Task: estimate the r2SCAN+rVV10 result for the Nb<sub>3</sub>Cl<sub>8</sub> (0001) surface [P-3m1, trigonal] (Cl termination above 3 Cl, from the bulk band edges).
Answer: electron affinity χ 4.4 eV

Q: What does DFT (r2SCAN) give for the Y<sub>4</sub>Zr<sub>3</sub>O<sub>12</sub> (10-2) surface [P1, triclinic] (3 O termination above 2 O, from the bulk band edges)?
A: The electron affinity χ is 1.5 eV.

Q: What does hybrid DFT (HSE06) give for the (100) surface plane of paratellurite (TeO<sub>2</sub>) (Te termination above O, from the bulk band edges)?
A: The electron affinity χ is 2.3 eV.

Q: What does r2SCAN+rVV10 give for the SrMg<sub>2</sub>Sb<sub>2</sub> (10-12) surface [P-3m1, trigonal] (Sb termination above Mg, from the bulk band edges)?
A: The electron affinity χ is 3.2 eV.

Q: What does hybrid DFT (HSE06) give for the CuSCN (21-30) surface [P6<sub>3</sub>mc, hexagonal] (CuSCN termination above CuSCN, from the bulk band edges)?
A: The electron affinity χ is 2.6 eV.

Task: estimate the hybrid DFT (HSE06) result for the La<sub>6</sub>NiGe<sub>2</sub>S<sub>14</sub> (10-10) surface [P3, trigonal] (S termination above S and La, from the bulk band edges).
Answer: electron affinity χ 3.6 eV

Q: What does DFT (r2SCAN) give for the LaBN<sub>2</sub> (010) surface [P-1, triclinic] (N termination above N and La<sub>2</sub>B<sub>2</sub>N, from the bulk band edges)?
A: The electron affinity χ is 2.1 eV.

Q: What does hybrid DFT (HSE06) give for the ordered Ba<sub>0.5</sub>Sr<sub>0.5</sub>TiO<sub>3</sub> (110) surface [I4mm, tetragonal] (BaSrO<sub>2</sub> termination above Ti<sub>2</sub>O<sub>4</sub>, from the bulk band edges)?
A: The electron affinity χ is 0.6 eV.

Task: estimate the hybrid DFT (HSE06) result for the CdIn<sub>4</sub>P<sub>4</sub>Se (01-120) surface [R3m, rhombohedral] (CdIn<sub>4</sub>P<sub>4</sub>Se termination above CdIn<sub>4</sub>P<sub>4</sub>Se, from the bulk band edges).
Answer: electron affinity χ 4.3 eV

Task: estimate the hybrid DFT (HSE06) result for the (010) surface of LiSrBS3 [Pnma] (ending in half a plane of Li over S, from the bulk band edges).
Answer: electron affinity χ 2.6 eV

Task: estimate the hybrid DFT (HSE06) result for the Sr<sub>2</sub>Ca(PO<sub>4</sub>)<sub>2</sub> (10-11) surface [R-3m, rhombohedral] (half a plane of Ca termination above Sr, from the bulk band edges).
Answer: electron affinity χ -1.4 eV

Q: What does DFT (r2SCAN) give for the La<sub>3</sub>GaO<sub>6</sub> (110) surface [Cmc2<sub>1</sub>, orthorhombic] (O termination above La, O and Ga, from the bulk band edges)?
A: The electron affinity χ is 0.6 eV.

Q: What does DFT (r2SCAN) give for the (110) surface of chalcopyrite AgGaSe2 [I-42d] (ending in Se over AgGa, from the bulk band edges)?
A: The electron affinity χ is 4.8 eV.

Q: What does hybrid DFT (HSE06) give for the (010) surface plane of Na<sub>3</sub>(HSO<sub>4</sub>)(SO<sub>4</sub>) [P2<sub>1</sub>/c, monoclinic] (half a plane of Na termination above O, from the bulk band edges)?
A: The electron affinity χ is 0.0 eV.

Q: What does r2SCAN+rVV10 give for the (100) surface of Zn2Sn2Sb3As [C2] (ending in half a plane of Sb over ZnSn, from the bulk band edges)?
A: The electron affinity χ is 4.5 eV.

Q: What does r2SCAN+U give for the (111) surface of Cs2KMn3F12 [C2/c] (ending in CsF (out of CsF2) over F, CsF (out of CsF2) and F, from the bulk band edges)?
A: The electron affinity χ is 4.2 eV.

Q: What does DFT (r2SCAN) give for the Cu<sub>2</sub>ZnSiSe<sub>2</sub>S<sub>2</sub> (001) surface [C2, monoclinic] (half a plane of Zn termination above Se, from the bulk band edges)?
A: The electron affinity χ is 3.9 eV.

Task: estimate the r2SCAN+rVV10 result for the BaGaAlTe<sub>4</sub> (100) surface [P4/nbm, tetragonal] (2 Te termination above BaGaAl, from the bulk band edges).
Answer: electron affinity χ 4.3 eV

Q: What does DFT (r2SCAN) give for the Ba<sub>2</sub>LaFe<sub>3</sub>O<sub>9</sub> (10-11) surface [P-3m1, trigonal] (half a plane of FeO<sub>2</sub> termination above Ba, from the bulk band edges)?
A: The electron affinity χ is 4.0 eV.

Task: estimate the r2SCAN+rVV10 result for the Cs<sub>3</sub>In<sub>2</sub>Br<sub>9</sub> (0001) surface [P6<sub>3</sub>/mmc, hexagonal] (Cs termination above 3 Br, from the bulk band edges).
Answer: electron affinity χ 3.8 eV

Q: What does DFT (r2SCAN) give for the K<sub>3</sub>NpO<sub>4</sub>(OH)<sub>2</sub>·2H<sub>2</sub>O (001) surface [P2<sub>1</sub>/c, monoclinic] (O<sub>2</sub>H termination above H, from the bulk band edges)?
A: The electron affinity χ is 4.1 eV.

Q: What does DFT (r2SCAN) give for the Ag<sub>3</sub>MnSc<sub>3</sub>S<sub>8</sub> (0001) surface [R-3m, rhombohedral] (half a plane of Ag termination above 4 S, from the bulk band edges)?
A: The electron affinity χ is 4.2 eV.

Task: estimate the DFT (r2SCAN) result for the β-HfMo<sub>2</sub>O<sub>8</sub> (11-1) surface (2 O termination above O, from the bulk band edges).
Answer: electron affinity χ 5.3 eV

Q: What does DFT (r2SCAN) give for the (0001) surface of Sr10(PO4)6S [P-3] (ending in Sr over 3 O, from the bulk band edges)?
A: The electron affinity χ is 0.1 eV.

Q: What does DFT (r2SCAN) give for the Sr<sub>3</sub>Al<sub>4</sub>O<sub>9</sub> (010) surface [P-1, triclinic] (Sr termination above O, from the bulk band edges)?
A: The electron affinity χ is 0.4 eV.

Task: estimate the DFT (r2SCAN) result for the rock salt KH (210) surface (half a plane of KH termination above KH, from the bulk band edges).
Answer: electron affinity χ 0.2 eV

Q: What does hybrid DFT (HSE06) give for the TiVO<sub>4</sub> (010) surface [C2/m, monoclinic] (TiVO<sub>4</sub> termination above TiVO<sub>4</sub>, from the bulk band edges)?
A: The electron affinity χ is 4.2 eV.

Task: estimate the DFT (r2SCAN) result for the Gd<sub>4</sub>Al<sub>4</sub>O<sub>11</sub> (010) surface [Pm, monoclinic] (half a plane of Gd<sub>2</sub>O termination above 2 O, from the bulk band edges).
Answer: electron affinity χ 1.1 eV

Q: What does hybrid DFT (HSE06) give for the (010) surface of SiSeS [Ima2] (ending in Se over S, from the bulk band edges)?
A: The electron affinity χ is 3.2 eV.

Q: What does DFT (r2SCAN) give for the (110) surface of Cu2CoSnSe4 [I-42m] (ending in CoSnSe2 over Se, from the bulk band edges)?
A: The electron affinity χ is 4.8 eV.

Q: What does DFT (r2SCAN) give for the (10-1) surface plane of stoiberite (Cu<sub>5</sub>V<sub>2</sub>O<sub>10</sub>) (O termination above O, O, Cu, CuO and O, from the bulk band edges)?
A: The electron affinity χ is 5.9 eV.

Q: What does hybrid DFT (HSE06) give for the KCuZrSe<sub>3</sub> (010) surface [Cmcm, orthorhombic] (half a plane of K termination above 2 Se, from the bulk band edges)?
A: The electron affinity χ is 1.4 eV.